HSE06+BSE predicts that ordered Mg0.5Zn0.5O (P-4m2) (biaxial ε∥ = -4.5%, (001) plane) has a refractive index at 589 nm with excitons of 1.992.
HSE06+BSE predicts that LuHAt2 (P63/mmc) has a refractive index at 589 nm with excitons of 2.762.
HSE06+BSE predicts that LuAlO3 (R-3c) has a refractive index at 589 nm with excitons of 2.075. Experimentally, LuAlO3 (Pnma) has a refractive index of 1.94 (298 K, Ce-activated).
G0W0+BSE gives CaY2SnO6 (R3) (biaxial ε∥ = +3%, (10-10) plane) a refractive index at 589 nm with excitons of 2.053.